With transition-state theory on r2SCAN+rVV10, we obtain for the reaction [C2H3O2]* + Ru(tmm)(CO)3 → [C2H3O2]Ru(tmm)(CO)2* + CO (Ru(tmm)(CO)3 = tricarbonyl(trimethylenemethane)ruthenium) at a full inhibitor layer of acetic acid (bound by AcOH + OH* → C2H3O2* + H2O; 6.7 per nm²) on OH-terminated amorphous HfO2 (6.7 OH nm⁻²) (1.19 nm² surface unit cell, gas-phase pressure of 10 Pa) (remark: not checked against measurements; an unconfirmed saddle; one patch of a glass that a learned potential made; with estimated vibrations) a log10(net TOF / s⁻¹) at 150 °C, without competing reactions of -16.5, a log10(net TOF / s⁻¹) at 250 °C, without competing reactions of -13.5 and a log10(net TOF / s⁻¹) at 350 °C, without competing reactions of -11.4. Calculations on bulk non-polar orthorhombic (Pbcn) ZrO2 with one-shot HSE06 on r2SCAN+rVV10 orbitals and geometries (remark: not checked against measurements; the Pbcn crystal isn't quite a minimum) yield a relative energy with the bulk monoclinic (P21/c) phase set to zero of 108.6 meV per cation. Calculations on the gas-phase electron-impact dissociative ionization e + SnCl3I → SnCl2I⁺ + Cl + 2e with B2GP-PLYP-D3(BJ)//ωB97X-D3(BJ) (remark: not checked against measurements) yield a thermochemical threshold at 0 K of 11.69 eV. With PBE0-D3(BJ)/SMD//B3LYP-D4 with no outer waters, we obtain for [Fe(CN)2(H2O)4]⁺(aq) + CN⁻(aq) ⇌ [Fe(CN)3(H2O)3](aq) + H2O (ligand, in any protonation state: cyanide) (remark: the same calculation in ωB97M-V/SMD missed its lab check; the method's mean absolute error on like measurements is 8.8 log units) a base-10 logarithm of the binding constant K at 25 °C of 14.5.